Simulation summary

formula & symmetry & case & functional & remark & result \\
\hline
α-quartz silicon dioxide & P3$_2$21 & $\mathrm{P_{O}}$, charge 0, spin 1/2, about C1 symmetry, nucleus: O with 2 Si at 1.61 Å, 3.08 Å from the atom with the most spin & PBEsol on HSE06 geometries & - & isotropic ¹⁷O hyperfine constant A$_{iso}$ -13.4 MHz; anisotropic part b of the ¹⁷O hyperfine interaction (A∥ = a$_{iso}$ + 2b) -3.02 MHz; ¹⁷O C$_Q$ -5.29 MHz; net unpaired spin inside the atomic Voronoi polyhedron 0.029 electrons \\
the transition state of the gas-phase reaction HfI4 + cyclo[OSiH2OSiH2OSiH2OSiH2] → Hf(OSiH2OSiH2OSiH2OSiH2I)I3 & - & singlet path; second reactant: a molecular model of a siloxane ring of four Si; surface modeled: silica & ωB97X-D3(BJ) & another of the model's groups binds in the highest saddle, which may lie too low & length of the breaking Hf–I bond 2.92 Å; MBO of the breaking Hf–I bond 0.54; length of the breaking Si–O bond 1.83 Å; MBO of the breaking Si–O bond 0.71; Hf-O distance (forming bond) 2.17 Å; Mayer bond order of the forming Hf-O bond 0.47 \\